DFT results

Q: What does hybrid DFT (HSE06) give for lanthanum lutetium oxide (LaLuO3) (space group Imma)?
A: The average electron effective mass is 0.76 m_e.